Crystal; Space group; Functional; in-plane electron mass [m₀]; Density of states effective mass for electrons [m₀]; Effective density of states in the conduction band at 300 K [cm⁻³]; Splitting between the lowest CB and the next like-spin CB [eV]; ΔE from CBM to opposite-spin CBM [eV]; Effective mass of holes [m₀]
monoclinic Np2PbBr8; #12; r2SCAN+rVV10; 9.8; 5.9; 3.6e+20; 0.00; 0.55; 8.0